We ran DFT-r2SCAN on the D022 Al3Ti(112) / 7 atomic planes of N-terminated rock-salt TiN(111) / D022 Al3Ti(112) junction (listed from the bottom up, matched at 3:10:3 surface cells, strained by up to 2.9%, each crystal's close-packed rows turned from the last one's by 28° then 28°, the two leads aligned) (remark: an idealized interface; a lower structure may exist) and found that its interfacial separation between TiN and the underlying Al₃Ti is 1.03 Å, its smallest aluminum-nitrogen distance between the lower Al₃Ti and the TiN is 1.93 Å, its smallest aluminum-titanium distance between the lower Al₃Ti and the TiN is 2.84 Å, its smallest titanium-nitrogen distance between the lower Al₃Ti and the TiN is 1.98 Å and its shortest Ti-Ti distance (between the lower Al3Ti and the TiN) is 2.88 Å.